Computed values

[r2SCAN] O3SbSc in R3m, rhombohedral: density ρ = 4.800 g/cm^3, average distance from each atom to its closest neighbor = 2.013 Å, a = 5.867 Å, lattice constant c = 7.476 Å, average nearest-neighbor distance at the 6-coordinate Sb site = 2.552 Å